DFT results

Compound; Symmetry; System; Functional; Remark; ⁵⁵Mn isotropic hyperfine coupling constant [MHz]; Axial hyperfine constant b(⁵⁵Mn) (A∥ = A_iso + 2b) [MHz]
baddeleyite-type HfO2; -; Mn atom occupying a Hf lattice site (MnHf), charge 0, spin 3/2, about C1 symmetry, nucleus: Mn with 6 O at 1.84 to 2.16 Å, part of the defect and with the most spin; DD-PBE0 on HSE06 geometries; "transition-metal guests' couplings missed their lab check; the orbital term is left out, and may be large"; -126; 5.07
Si; -; substitutional Mn impurity (MnSi), charge -2, spin 5/2, about Td symmetry, nucleus: Mn with 4 Si at 2.43 to 2.44 Å, part of the defect and with the most spin; PBEsol on HSE06 geometries; "transition-metal guests' couplings missed their lab check; the orbital term is left out, and may be large"; -26.0; 0.00
4H-SiC; P63mc; Mn on Si's site, 4H polytype, charge +1, spin 1, on the hexagonal site of Si, about C3v symmetry, nucleus: Mn with 4 C at 1.91 to 1.92 Å, part of the defect and with the most spin; PBEsol on HSE06 geometries; "transition-metal guests' couplings missed their lab check; may be spin-contaminated; the orbital term is left out, and may be large"; -75.7; 1.47
β-Si3N4; -; Mn atom occupying a Si lattice site (MnSi), charge 0, spin 3/2, about Cs symmetry, nucleus: Mn with 4 N at 1.80 to 1.85 Å, part of the defect and with the most spin; hybrid DFT (HSE06); "transition-metal guests' couplings missed their lab check; the orbital term is left out, and may be large"; -92.1; -34.2